Computed values

## bixbyite O3Y2, aluminum–vacancy complex (Al_Y–V_Y), q = -3, Y sites with Y–O = 2.28 Å (×6) and Y–O = 2.25–2.33 Å (×6), respectively
DFT-r2SCAN results
net Bader charge of one yttrium atom located 4.5 Å from the centre of the defect: 2.19 e
net Bader charge of one yttrium atom located 4.7 Å from the centre of the defect: 2.19 e
net Bader charge of one yttrium atom located 5.3 Å from the centre of the defect: 2.19 e